Cd2B2O5 (space group P-1) by HSE06 => magnetic moment 0.00 μB/atom